First-principles data

1. clean Mo(110) surface, surface Mo atom (bonded to 10 Mo, and to Cl of the adsorbate; level with the adsorbate-free surface's top heavy atom; one of 7 alike) beside the adsorbed product of the step WCl5 → WCl4* + Cl*, θ = 0.89 nm⁻²: r²SCAN+rVV10 (remark: the product may have lower forms) shortest Mo–Mo bond length 2.64 Å, longest Mo–Mo bond length 3.16 Å, d(Mo–Cl_ads) 2.79 Å